Computed values

formula; case; theory; remark; result
an isolated pair of neutral Sr and Ta atoms; lowest electronic state found, classical scattering by the repulsive part of the potential, by centre-of-mass energy; scalar-relativistic PBE0; not checked against measurements; "momentum-transfer cross section at 100 eV 5.07 Å²; momentum-transfer cross section at 300 eV 3.25 Å²; momentum-transfer cross section at 1000 eV 1.83 Å²; momentum-transfer cross section at 3000 eV 1.01 Å²"
(111) surface of germanium with every outermost atom terminated by a single hydrogen atom; etch step (*Ge)3GeH + HF(g) + NH3(g) → (*Ge)3GeF + H2(g) + NH3(g) (HF replacing H, with NH3 as the proton's relay), 1.25 nm² supercell; HSE06-D3(BJ)//r2SCAN+rVV10 with a CCSD(T) cluster correction; not checked against measurements; "energy of co-adsorption of both molecules prior to reaction (exothermic negative) -0.71 eV; energy of reaction for infinitely separated reactants and products -0.24 eV; ΔE (separated reactants → adsorbed products) -0.51 eV; E_des (both gaseous products together) 0.27 eV"